Computed values

1. hafnium nitride HfN (P63/mmc), (10-10)-oriented surface, 10.8 Å film: GGA-PBEsol density of states within about 0.2 eV of the Fermi level 0.375 states/eV per atom
2. Ti-Ru-Ni-Al compound Ti2Ru3Ni2Al3 (C2/m), (110)-oriented surface, 8.0 Å film: HSE density of states within about 0.2 eV of the Fermi level 0.382 states/eV per atom
3. CaZrIr2Al (I-4m2), (100) surface, 4.2 Å film: r²SCAN (remark: doubtful) density of states within about 0.2 eV of the Fermi level 0.652 states/eV per atom
4. Co-Pt-Ni compound CoPt2Ni (Pmm2): HSEsol (remark: doubtful: the cells may be in different spin or electronic states, so their differences needn't come from the stated change) density of states within about 0.2 eV of the Fermi level 0.390 states/eV per atom, spin polarisation near the Fermi level -39.92 %, largest spin moment on one atom 2.377 μB
5. Pd-Zn compound PdZn8 (I4/mmm), (110)-oriented surface, 11.5 Å film: LDA density of states within about 0.2 eV of the Fermi level 0.309 states/eV per atom
6. Sr-Pd-Ag compound Sr2PdAg (Fm-3m): r²SCAN density of states within about 0.2 eV of the Fermi level 0.503 states/eV per atom, mean Fermi velocity 6.431 10⁵ m/s
7. Ag-Sn compound Ag3Sn (P63/mmc), (0001)-oriented surface, 4.7 Å film: LDA (remark: doubtful: the k-mesh, or the interpolation on it, may be too coarse) density of states within about 0.2 eV of the Fermi level 0.472 states/eV per atom
8. Zr-Ag-Al compound ZrAgAl, (001) surface slab, about 11 Å thick (on the ordered crystal's own axes), with Hg for the outermost Ag: r²SCAN density of states within about 0.2 eV of the Fermi level 0.542 states/eV per atom
9. hafnium iron nickel silicide HfFeNiSi2 (I-4m2), (100)-oriented surface, 7.4 Å film: HISS density of states within about 0.2 eV of the Fermi level 0.289 states/eV per atom, spin polarisation near the Fermi level 29.26 %, largest spin moment on one atom 2.605 μB
10. Ni-Cu-Al compound NiCuAl3 (R3m), (11-20)-oriented surface, 5.5 Å film: HISS (remark: doubtful) density of states within about 0.2 eV of the Fermi level 0.287 states/eV per atom
11. scandium germanide ScGe3 (Cmcm), (001)-oriented surface, 3.8 Å film: r²SCAN+SOC density of states within about 0.2 eV of the Fermi level 0.236 states/eV per atom
12. Pt-Ni-Cu-Al compound Pt2NiCuAl6 (P3m1), (11-20)-oriented surface, 4.1 Å film: HSE (remark: doubtful) density of states within about 0.2 eV of the Fermi level 0.306 states/eV per atom
13. ytterbium iron germanide YbFeGe (C2/m), (010)-oriented surface, 8.2 Å film: GGA-PBEsol (remark: doubtful) density of states within about 0.2 eV of the Fermi level 1.802 states/eV per atom
14. Co-Pt compound CoPt3 (R-3m): r²SCAN+rVV10 density of states within about 0.2 eV of the Fermi level 0.947 states/eV per atom, mean Fermi velocity 4.564 10⁵ m/s, spin polarisation near the Fermi level -30.59 %, largest spin moment on one atom 2.206 μB [observed: CoPt3 (Cu3Au type, Pm-3m): ordered moment 1.64 μB (for Co, atomically ordered)]
15. CaCu2Si (P63/mmc): LDA density of states within about 0.2 eV of the Fermi level 0.377 states/eV per atom
16. BaIn2Ga (Amm2), (010) surface, 7.6 Å film: r²SCAN+SOC density of states within about 0.2 eV of the Fermi level 0.591 states/eV per atom
17. hafnium vanadium carbide HfV3C4 (R-3m), (11-20)-oriented surface, 6.0 Å film: BLYP density of states within about 0.2 eV of the Fermi level 0.550 states/eV per atom
18. Y-Rh-Pd-Zn compound YRhPdZn (F-43m): HLE17 density of states within about 0.2 eV of the Fermi level 0.512 states/eV per atom, mean Fermi velocity 4.758 10⁵ m/s
19. TiPdNiAl (F-43m), (110) surface, 10.6 Å film: vdW-DF-cx density of states within about 0.2 eV of the Fermi level 0.766 states/eV per atom
20. HfZn8 (I4/mmm), (110) surface, 11.7 Å film: GGA-PBEsol density of states within about 0.2 eV of the Fermi level 0.397 states/eV per atom
21. monoclinic Bi2Rh (010) surface, 10.2 Å film: GGA-PBEsol density of states within about 0.2 eV of the Fermi level 0.524 states/eV per atom
22. Rh-Au-Sn compound RhAuSn2 (P-3m1), (11-20)-oriented surface, 10.4 Å film: vdW-DF3-opt2 density of states within about 0.2 eV of the Fermi level 0.495 states/eV per atom
23. iridium silicide Ir2Si (Pnma), (001)-oriented surface, 15.3 Å film: optB86b-vdW density of states within about 0.2 eV of the Fermi level 0.560 states/eV per atom
24. platinum silicide Pt2Si3 (P63/mmc), (10-10)-oriented surface, 10.1 Å film: LDA density of states within about 0.2 eV of the Fermi level 0.431 states/eV per atom